{"formula": "a-InGaZnO4 cooled at a rate of 3 × 10¹² K/s", "case": "Zn atom (neighbours O at 1.94, 1.96, 2.11, 2.18 and 2.39 Å; nearest metal Ga at 2.87 Å; 2.77 Å from the defect) at interstitial H (charge 0; as H on metal; nearest metals Zn at 1.8 Å, Zn at 1.9 Å, Ga at 2.5 Å, Zn at 2.8 Å and Ga at 3.2 Å)", "xc": "r²SCAN", "remark": "a learned potential made the glass; the structure isn't a minimum in HSE06; this form is never the stable one in HSE06", "net s spin on the atom (in its PAW sphere) [electrons]": -0.002, "net p spin on the atom (in its PAW sphere) [electrons]": -0.002, "net d spin on the atom (in its PAW sphere) [electrons]": 0.000}